First-principles data

InBAsSb (space group P3m1) | DFT (PBE) | mean atomic volume 24 Å3/atom
CdGeAs4P2 (space group P-6m2), at 3 GPa | DFT (PBEsol) | mean atomic volume 18 Å3/atom
ordered Hf0.4Zr0.6O2 (space group I4/mmm), biaxially strained by +2% in the (001) plane | MACE-MPA-0 (machine-learned potential) | mean atomic volume 12 Å3/atom
ordered WS1.75Se0.25 (space group Pm), uniaxial strain ε = -0.5% along [010] | PBE+D3(BJ) | mean atomic volume 18 Å3/atom